Computed values

We ran harmonic transition-state theory on RPBE//rev-vdW-DF2 on the dissociation of adsorbed H2O into adsorbed OH and H on O-precovered Mo(110) (10.7 O atoms per nm²) (in-plane cell area 1.12 nm²) (remark: the layer rearranges into a lower form than its reference; the layer has a lower arrangement that the search missed; counts from the reactant's rearranged layer) and found that its log10 k_fwd (s⁻¹) at 200 °C is 5.2, its log10 k_fwd (s⁻¹) at 300 °C is 6.5, its log10 k_fwd (s⁻¹) at 400 °C is 7.4 and its log₁₀(k_−1/s⁻¹), reverse step, per site with θ = 1 for each reacting adsorbate, T = 300 °C is -0.7.
We ran harmonic transition-state theory on RPBE//rev-vdW-DF2 on the reaction Ru(dmpd)2* → Ru(dmpd)* + dmpd* on Ru(10-11) (dmpd: 2,4-dimethylpentadienyl) (remark: the path may rise further; only an estimate, as no saddle converged; the reactant is unbound in this method, so this means little) and found that its log10 k_fwd (s⁻¹) at 200 °C is 4.2, its log10 k_fwd (s⁻¹) at 300 °C is 5.6 and its log10 k_fwd (s⁻¹) at 400 °C is 6.6.